Simulation summary

compound; space group; system; functional; remark; result
AlCuCa(100); I4/mmm, no. 139; 4.3 Å film; optB88-vdW; -; vacuum work function 3.2 eV
In6TeS2Se3; -; sheet; HSE06; doubtful; ionization energy 6.3 eV